{"compound": "Me-amd* + O* → CH3NC(CH3)NCH2* + OH* on Co(0001)", "system": "Me-amd: N,N'-dimethylacetamidinate", "method": "rev-vdW-DF2", "remark": "this method missed its lab check", "barrier height from the separately adsorbed reactants [eV]": 1.25}
{"compound": "MoC", "space_group": "No. 187", "system": "vacancy-mediated Cr diffusion, on Mo's site, paired with a vacancy of Mo", "method": "PBEsol on r2SCAN geometries", "magnetic moment of Cr at the transition state [μ_B]": 0}
{"compound": "clean (10-10) surface of β-Si3N4", "system": "Cl atom (in ClH2Si; bonded to Si) of reacted SiH2Cl2 (split into ClH2Si (on N) and Cl (on Si)), coverage 0.76 per nm²", "method": "HSE06 ΔSCF on r2SCAN+rVV10 geometries", "remark": "not checked against measurements; other products may be lower", "Cl 2p3/2 core-level shift (CLS) from the line of Cl bound to Si in gas-phase SiH2Cl2 [eV]": -1.02}
{"compound": "α-cristobalite SiO2(101) with 4.9 single silanols per nm²", "system": "band of the torsion of OH bonded to Hf (one mode per cell) at the reacting site after the step O-HfI3* + H2O → O-HfI2(OH)* + HI (earlier: HfI4 binds at O-H and loses I as HI), 1.6 nm² cell", "method": "r2SCAN+rVV10", "remark": "not checked against measurements; the product may have lower forms; less sure, as it couples to atoms that were held", "integrated IR absorption intensity per cell, polarised along the surface normal [km/mol]": 5.4}
{"compound": "ferroelectric orthorhombic HfO2", "system": "Y(Hf)-V(O) associate, charge +2, spin 1/2, on the O site with 3 Hf at a mean 2.10 Å, about C1 symmetry, nucleus: Y with 7 O at 2.17 to 2.82 Å, part of the defect, 2.34 Å from the atom with the most spin", "method": "DFT-HSE06", "remark": "the electron may be partly the host's own; the isotropic part lacks core polarization", "⁸⁹Y principal hyperfine coupling constant (smallest in magnitude) [MHz]": -0.20, "yttrium-89 principal hyperfine coupling of intermediate magnitude [MHz]": 1.71, "⁸⁹Y HFC principal value (largest in magnitude) [MHz]": 1.74}
{"compound": "CuAl2", "space_group": "I4/mcm", "system": "Os on Al's site", "method": "PBEsol on r2SCAN geometries", "remark": "not checked against measurements", "defect formation energy of dissolved Os, chemical potentials fixed by bulk Os and bulk Al [eV]": 0.83}
{"compound": "MgO", "system": "Re(Mg), net spin 2 μB at charge +1 and 1 μB at charge 0", "method": "HISS", "total mass-weighted distortion ΔQ (+1/0) [amu^½ Å]": 1.09, "maximum atomic displacement between charge states +1 and 0 [Å]": 0.10}
{"compound": "zinc-blende Si0.5Ge0.5", "space_group": "No. 216", "system": "Zn(i), an ordered alloy, charge +1, spin 1/2, about Td symmetry, nucleus: Si with 4 Ge at 2.40 Å, 7.22 Å from the atom with the most spin, mean of 4 alike", "method": "DFT-HSE06", "spin-up minus spin-down electron count in the atom's Voronoi cell [electrons]": 0.001, "s-projected spin magnetization within the atom's PAW sphere [electrons]": 0.001}
{"compound": "Rh(cyclo[C(CHCH3)CHCHCHCH])(chd)* dissociation on Rh(111) (forming Rh(chd)* + cyclo[C(CHCH3)CHCHCHCH]*)", "system": "chd: 1,3-cyclohexadiene", "method": "harmonic transition-state theory on optB88-vdW//rev-vdW-DF2", "remark": "the same calculation in rev-vdW-DF2 missed its lab check on barriers; an adsorbate's ring lies on the surface, and has nearly left its metal", "log10(k_f/s⁻¹) at 200 °C": 6.8, "log10(k_f/s⁻¹) at 300 °C": 8.0, "log10(k_f/s⁻¹) at 400 °C": 8.8}
{"compound": "m-ZrO2", "system": "C(O)-Si(Zr) associate, charge +3, at a 3-fold site of O, C1 symmetry, local vibrational mode: the highest of 3, mainly a stretch of O-C", "method": "PBEsol at r2SCAN's lattice", "remark": "its lab check passed, but had no case like this", "wave number within the harmonic approximation [cm-1]": 1249}
{"compound": "amorphous oxide of In and Zn in the atomic ratio 1:1", "system": "nearest metal to an H on metal at an O vacancy holding one H (charge +1)", "method": "HSE06 on r2SCAN geometries", "remark": "such values missed their lab check, which had only other elements; a learned potential made the glass; some sites include a lasting rearrangement of the glass", "mean absolute ¹¹⁵In NQCC (C_Q) for 7 sites occupied by In [MHz]": 216, "smallest absolute ¹¹⁵In quadrupole coupling constant C_Q among 7 sites where the atom is In [MHz]": 156, "¹¹⁵In C_Q magnitude (max. of 7 In sites) [MHz]": 269, "1σ dispersion in the magnitude of C_Q (e²qQ/h) for ¹¹⁵In over 7 indium sites [MHz]": 46, "site-averaged ¹¹⁵In quadrupolar coupling magnitude abs(C_Q) over 4 sites bonded to 4 O and 1 H [MHz]": 222, "site-averaged ¹¹⁵In quadrupolar coupling magnitude abs(C_Q) over 3 sites bonded to 5 O and 1 H [MHz]": 207}
{"compound": "GaN(10-10) (bare)", "system": "band of the Mo-O stretch of O bonded to Mo (one mode per cell) at the reacting site after the step MoO2Cl2 → MoO2Cl* + Cl*, 1.0 nm² cell", "method": "rev-vdW-DF2", "remark": "the product may have lower forms", "average bond length for the stretching mode [Å]": 1.678}
{"compound": "amorphous oxide of In and Ga in the atomic ratio 1:2", "system": "O atom (bonded to 3 Ga at 1.86 to 1.97 Å), defect-free, quenched sample 8", "method": "DFT-r2SCAN", "remark": "such values missed their lab check; a learned potential made the glass", "C_Q(¹⁷O) [MHz]": 5.63, "electric-field-gradient (EFG) asymmetry η": 0.65}
{"compound": "Zr at the Σ13 (510)[001] STGB in bcc Mo", "system": "substituting for Mo 3.5 Å from the boundary plane, one solute atom per 0.76 nm²", "method": "DFT-r2SCAN", "remark": "this method missed its lab check", "impurity segregation energy with respect to the substitutional position in bulk Mo (negative = attractive) [eV]": -0.08}
{"compound": "amorphous 1:2:1 indium-gallium-zinc oxide", "system": "O atom (bonded to 2 In and 1 Zn; 2.57 Å from the defect) at interstitial H (charge -1; as a hydroxyl; nearest metals Zn at 2.3 Å, Ga at 2.6 Å, In at 2.7 Å, In at 2.7 Å and In at 2.8 Å)", "method": "HSE06 on r2SCAN geometries", "remark": "such values missed their lab check; a learned potential made the glass; metals trap two of the electrons, and in HSE06 such forms are almost never as stable as charge +1; includes a lasting rearrangement of the glass", "C_Q(¹⁷O) [MHz]": 5.35}
{"compound": "ZnO:Ca (25 cat%), layered hexagonal structure with the layers fixed flat", "system": "clamped to the wurtzite phase's (0001) plane at +1% biaxial strain, one quasi-random Zn36Ca12O48 cell", "method": "DFT (LDA)", "remark": "not checked against measurements", "a [Å]": 3.357, "lattice constant c [Å]": 4.723}
{"compound": "reaction Hf(NH2)(Cp)* → Hf(Cp)* + NH2* on Hf/N-terminated HfN(100)", "method": "r2SCAN+rVV10//rev-vdW-DF2", "remark": "this method puts whole depositions too far uphill", "reaction energy E_rxn, non-interacting separate adsorbates [eV]": 1.13}
{"compound": "polar orthorhombic HfO2 (No. 29) with 3.12% of the anions replaced by N and 1.56% of the O sites vacant to balance charge", "system": "clamped to the polar phase's (001) plane at 0% biaxial strain, in its own lowest orientation, Hf32O61N2 cell", "method": "HSE06 on r2SCAN+rVV10 geometries", "remark": "not checked against measurements", "calculated band gap (counting any defect levels) [eV]": 4.8}
{"compound": "ZrSiO4", "space_group": "No. 141", "system": "N(O)-V(O) associate, charge -1, atom: N with 1 Si at 1.67 Å and 2 Zr at 2.04 to 2.12 Å, part of the defect", "method": "PBEsol ΔSCF on r2SCAN geometries", "remark": "such values missed their lab check", "N 1s BE shift referenced to the nitrogen-on-oxygen defect with charge -1 [eV]": 0.20}
{"compound": "bare Si(100), with buckled dimers (p(2×2))", "system": "band of the Si-N stretch of N bonded to two C, Hf and Si (one mode per cell) at the reacting site after the step HfCp(NMe2)3 → Hf(C5H5)(NMe2)2* + NMe2*, 1.2 nm² cell", "method": "r2SCAN+rVV10", "remark": "the product may have lower forms", "average bond length for the stretching mode [Å]": 1.869, "Cartesian harmonic force constant k coupling the two atoms along their bond [eV/Å²]": 8.5, "proportion of the band due to the named motion [%]": 54}
{"compound": "bare ruthenium (0001) substrate", "system": "band of the N-H stretch of NH bonded to C and Ru (one mode per cell) at the reacting site after the step aniline → NHPh* + H* (aniline dissociates at a bond to H), 1.0 nm² cell", "method": "rev-vdW-DF2", "remark": "not checked against measurements; the product may have lower forms", "integrated IR absorption intensity per cell, polarised along the surface normal [km/mol]": 0.4}
{"compound": "AlN", "system": "Hf(Al)-V(Al) associate, charge -1, spin 1/2, about C1 symmetry, nucleus: Al with 4 N at 1.87 to 1.89 Å, 1.87 Å from the atom with the most spin", "method": "DFT-HSE06", "spin-up minus spin-down electron count in the atom's Voronoi cell [electrons]": 0.002, "s-projected spin magnetization within the atom's PAW sphere [electrons]": -0.003, "site-projected net spin of p character (PAW sphere) [electrons]": -0.005, "integrated d spin density inside the atomic PAW sphere [electrons]": 0.005}
{"compound": "clean Ni(100) slab", "system": "etch step CH3Cl(g) → CH3 (on 2 Ni) + Cl (on 4 Ni) (CH3Cl breaking its C-Cl bond), 0.96 nm² cell", "method": "r2SCAN+rVV10", "ZPE(TS) − ZPE(adsorbed state) [eV]": -0.09, "ZPE correction to the transition-state energy (vs. separated reactants) [eV]": -0.07, "ZPE correction to E_ads before reaction [eV]": 0.02, "ZPVE correction to ΔE_rxn (product relative to separated reactants) [eV]": -0.07}
{"compound": "amorphous oxide of In and Zn in the atomic ratio 2:1", "system": "In atom (bonded to 6 O; to 5 O without the defect; 3.00 Å from the defect) at interstitial H (charge -1; as a hydroxyl; nearest metals Zn at 2.4 Å, Zn at 2.5 Å, In at 2.7 Å, In at 2.8 Å and In at 3.0 Å)", "method": "DFT-r2SCAN", "remark": "not checked against measurements; a learned potential made the glass; metals trap two of the electrons, and in HSE06 such forms are almost never as stable as charge +1; includes a lasting rearrangement of the glass; without the cell's charged background, about 0.2 eV higher per unit of positive charge; with the core hole its sign may differ", "initial-state In 1s binding energy relative to the average for indium in the defect-free film [eV]": -0.46, "In 1s BE shift (initial state only, same atom, defective minus pristine) [eV]": -0.19}
{"compound": "gaseous Ti(CH2Ph)Cl3⁻", "system": "doublet, anion of: (benzyl)trichlorotitanium", "method": "ωB97X-D3(BJ)", "vibrational zero-point energy [eV]": 3.291}
{"compound": "diffusion of the pair of substitutional Co and a vacancy on Si sites along the (131) twin boundary in C54 TiSi2", "system": "with a the shortest axis and c the longest", "method": "DFT-r2SCAN", "remark": "not checked against measurements", "E_seg relative to the same defect in bulk TiSi2 (negative = bound) [eV]": -2.15}
{"compound": "amorphous oxide of In and Zn in the atomic ratio 1:3", "system": "O atom (bonded to 4 Zn; 2.80 Å from the defect) at an O vacancy holding one H (charge -1; as H on metal; the missing O was bonded to 3 In and 1 Zn; nearest metals In at 1.6 Å, In at 2.0 Å, Zn at 2.3 Å, In at 2.7 Å and In at 3.6 Å)", "method": "DFT-r2SCAN", "remark": "not checked against measurements; a learned potential made the glass; it may ionize in a larger cell; metals trap two of the electrons, and in HSE06 such forms are almost never as stable as charge +1; without the cell's charged background, about 0.2 eV higher per unit of positive charge; with the core hole its sign may differ", "initial-state O 1s binding energy relative to the average for oxygen in the defect-free film [eV]": -0.20, "O 1s BE shift (initial state only, same atom, defective minus pristine) [eV]": 0.04}
{"compound": "cubic (zinc-blende) ZnS(110) with H2S adsorbed two-thirds molecularly and one-third dissociatively as SH and H, at one molecule per surface Zn site", "system": "band of the wag of SH2 bonded to Zn (mixed with the rock of SH2 bonded to Zn; the higher in wavenumber of 2 such; 2 modes per cell) at the reacting site before the step S-H* + MoO2Cl2 → S-MoO2Cl* + HCl, 1.2 nm² cell", "method": "rev-vdW-DF2", "remark": "not checked against measurements", "integrated IR absorption intensity per cell, polarised along the surface normal [km/mol]": 0.1}
{"compound": "BN", "space_group": "F-43m", "system": "O on N's site next to S on N's site, charge 0, Cs symmetry, atom: the defect's O, with 3 B as neighbours", "method": "DFT-r2SCAN", "Einstein frequency along the stiffest axis (all other atoms fixed) [cm-1]": 807, "second-highest vibrational wavenumber from the single-atom partial Hessian (all other atoms frozen) [cm-1]": 751, "ν̃_E (softest axis, all other atoms fixed) [cm-1]": 500}
{"compound": "amorphous 4:1:1 indium-gallium-zinc oxide", "system": "In atom (bonded to 6 O; 3.51 Å from the defect) at an O vacancy (charge +2; the missing O was bonded to 2 In and 1 Ga; nearest metals In at 2.5 Å, Ga at 2.6 Å, In at 2.6 Å, In at 3.2 Å and In at 3.5 Å)", "method": "HSE06 on r2SCAN geometries", "remark": "such values missed their lab check, which had only other elements; a learned potential made the glass", "QCC C_Q for In-115 [MHz]": 101}
{"compound": "amorphous In-Zn oxide (In:Zn = 1:2)", "system": "O atom (of a hydroxyl; neighbours In at 2.18 Å (which has 6 O), In at 2.19 Å (6 O); H at 0.967 Å; 0.97 Å from the defect) at an O vacancy holding two H (charge +2; as one H on metal and a hydroxyl; the missing O was bonded to 2 In and 2 Zn; nearest metals Zn at 1.9 Å, In at 2.4 Å, Zn at 2.7 Å, In at 2.7 Å and Zn at 3.1 Å)", "method": "r2SCAN ΔSCF", "remark": "a learned potential made the glass; without the cell's charged background, about 0.2 eV higher per unit of positive charge", "O 1s core-level binding energy shift relative to the O average in the defect-free film [eV]": 1.52}
{"compound": "gaseous Sb(OH)(OiPr)2⁺", "system": "doublet, cation of: hydroxodiisopropoxoantimony", "method": "ωB97X-D3(BJ)", "vibrational zero-point energy [eV]": 5.683}